Computed values

a mean-field microkinetic model on optB88-vdW//rev-vdW-DF2 (worse than guessing on published processes) gives the thermal ALD cycle RuO4 / purge / CH3OH / purge for Ru on Ru(10-11) (doses: 10 Pa for 2 s then 100 Pa for 10 s, with 5 s purges) (remark: this model missed its lab check; unlimited, CVD-like growth from an endless supply of gas, with solid RuO2 favoured; the precursor alone deposits more if its residues can form a compound) a net number of Ru atoms deposited per unit area per cycle at 400 °C of 0.32 atoms/nm².